Calculated properties

Compound & System & Method & Remark & Mean ICOHP of the intact back bonds to Nb before the modification (surface Nb bonded to 2 H of the added atoms) [eV] & Mean ICOHP of the intact back bonds to Nb after the modification (surface Nb bonded to 2 H of the added atoms) [eV] \\
\hline
initially bare Nb(110), after adsorbing 9.8 H per nm² & 0.92 nm² cell & r²SCAN+rVV10 & from a provisional projection & -2.13 & -1.92 \\